First-principles data

Crystal	Symmetry	Case	Theory	Remark	Result
CoP2	P2_1/c	Ge-on-P substitution, 4e (0.34, 0.63, 0.13)	r2SCAN with HSE06 band edges	-	acceptor ionization energy (0/1-) 0.01 eV; (0/1-) thermodynamic transition level below the conduction band edge 0.76 eV
Cu2BeSiSe4	I-42m	Se-site vacancy, under the most favorable growth conditions for the defect	r2SCAN with HSE06 band edges	-	formation energy in the 0 charge state with the Fermi level at the valence band maximum 2.03 eV; formation energy in the -2 charge state with the Fermi level at the valence band maximum 4.32 eV
La2MgPtO6	P21/c	Sm on La's site, in the growth that favours it most	r2SCAN with HSE06 band edges	further charges may be stable	formation energy in the 0 charge state with the Fermi level at the valence band maximum 0.15 eV
Cu2MgO4	I4_1/a	neutral Cu-site vacancy, Cu-rich	DFT (r2SCAN)	-	formation energy 4.1 eV
CaZrO3(10-14) slab	R-3c	top layer O, then CaZrO	DFT (r2SCAN)	-	occupied surface-state level above the bulk VBM 0.15 eV; isotropic surface stress f (tensile positive) 0.5 N/m
c-Si	-	complex of substitutional Bi and substitutional Te	hybrid DFT (HSE06)	-	binding energy of the complex (positive means attraction) for (Bi_Si-Te_Si)[3+] formed from Bi_Si[1+] + Te_Si[2+] -0.83 eV; binding energy of the complex (positive means attraction) for (Bi_Si-Te_Si)[1+] formed from Bi_Si[1+] + Te_Si[0] 0.69 eV; binding energy of the complex (positive means attraction) for (Bi_Si-Te_Si)[0] formed from Bi_Si[0] + Te_Si[0] 0.74 eV
Sm2BiO2(103) slab	I4/mmm	top layer O, then Sm2Bi	DFT (r2SCAN)	-	work function φ 3.5 eV
CsNiI3(11-20) slab	P6_3/mmc	top layer a half layer of CsNiI, then I	r2SCAN+U+rVV10	-	change in distance of the outermost I atoms from the slab midplane on relaxation 0.58 Å; change in distance of the outermost Ni atoms from the slab midplane on relaxation -0.59 Å; change in distance of the outermost Cs atoms from the slab midplane on relaxation -0.32 Å
Ca2LaMn2O7	Cmcm	-	DFT (r2SCAN)	-	magnetic moment 0.0 μ_B/atom
Ba2InRuO6(100) slab	Fm-3m	top layer O, then 2 Ba, from the bulk band edges	DFT (r2SCAN)	-	ionization potential (IP) 3.3 eV
RbAgSe4	P2_12_12_1	P-on-Se substitution, Wyckoff position 4a (0.14, 0.36, 0.82)	r2SCAN+rVV10 with HSE06 band edges	-	unpaired-spin count for q = +1 0.00; unpaired-spin count for q = 0 1; unpaired-spin count for q = -1 0.00
α-VO(SO4)	P4/n	-	r2SCAN+U+rVV10	-	theoretical band-gap energy 1.8 eV
RuPSe(100) slab	P2_1/c	top layer Se, then Ru	DFT (r2SCAN)	-	work function φ 4.8 eV
Nb2P4O15	P2_1	O-site vacancy, 2a (0.48, 0.77, 0.72), allowed μi giving the lowest defect ΔHf	r2SCAN with HSE06 band edges	further charges may be stable	formation energy in the +2 charge state with the Fermi level at the valence band maximum -5.55 eV; formation energy in the +1 charge state with the Fermi level at the valence band maximum -2.40 eV; formation energy in the 0 charge state with the Fermi level at the valence band maximum 1.81 eV
Ca3Sc2Si3O12	Ia-3d	neutral Ca vacancy, Ca-rich	DFT (r2SCAN)	-	unrelaxed defect formation energy 11.32 eV; net moment change 2 μ_B
Ni2Pd5(101) slab	I4/mmm	top layer Pd, then Ni	DFT (r2SCAN)	-	change in distance of the outermost Pd atoms from the slab midplane on relaxation -0.05 Å
β-Si3N4	-	complex of a C-on-N substitution and a C-on-Si substitution	hybrid DFT (HSE06)	shallow levels aren't counted	most positive stable net charge 3 e; most negative thermodynamically stable charge state -3 e
anti-CdCl2-type Cs2O	R-3m	-	r2SCAN+rVV10 with HSE06 band edges	only lower bounds	p-type doping limit above the VBM 0.23 eV; n-type doping limit below the CBM -0.64 eV
HfSiO4	I4_1/amd	complex of an Al-on-Si substitution and a N-on-O substitution	PBE0	the host may rearrange around Al_Si–N_O(+2)	binding energy of the complex (positive means attraction) for (Al_Si-N_O)[2+] formed from Al_Si[0] + N_O[2+] 3.28 eV
4H-AlN	-	Mg-on-Al substitution, Wyckoff position 2a (0, 0, 0)	r2SCAN with HSE06 band edges	further charges may be stable	no-phonon line energy for electron trapping by the defect in charge state 0 4.14 eV; relaxation energy E_rel (electron capture, initial charge 0) 0.63 eV; ⟨ħω⟩ (e⁻ capture, initial q = 0) 80 meV; HR factor S, lower limit (e⁻ capture, charge state 0) 8.0; classical electron capture barrier for charge state 0 4.85 eV; luminescence peak if a centre of charge 0 captures an electron radiatively 3.51 eV
ordered Hf0.25Zr0.75O2(112) slab	I-42m	top layer 2 O, then 2 O and HfZr3, from the bulk band edges	DFT (r2SCAN)	-	CBM depth below vacuum 2.8 eV
chalcopyrite AgAlTe2	-	antisite Al on the Te sublattice	r2SCAN+rVV10 with HSE06 band edges	-	(1+/0) thermodynamic transition level above the valence band edge 0.55 eV; donor ionization energy (1+/0) 1.57 eV; acceptor ionization energy (0/1-) 0.99 eV; (0/1-) thermodynamic transition level below the conduction band edge 1.12 eV; (1-/2-) thermodynamic transition level above the valence band edge 2.10 eV; (1-/2-) thermodynamic transition level below the conduction band edge 0.02 eV
Ag2CdSnS4	I-42m	S-site vacancy	r2SCAN+rVV10 with HSE06 band edges	-	(2+/0) thermodynamic transition level above the valence band edge 0.28 eV; (2+/0) thermodynamic transition level below the conduction band edge 1.03 eV
beta-Ge3N4	P6_3/m	neutral Ge-site vacancy, Ge-rich	DFT (r2SCAN)	-	formation energy 7.3 eV